DFT results

a Σ7(123) grain boundary in Mo with S for its roomy atom and its tight atom taken out was studied in LDA (SIESTA, on a learned potential's structure, single-ζ), where its RA equals 0.9137 fΩ m².

the Ru (10-11) GB with interstitial O (site 3) and a host vacancy (tight site) was studied in r2SCAN (our DFT code, on a learned potential's structure), where its RA equals 0.9235 fΩ m².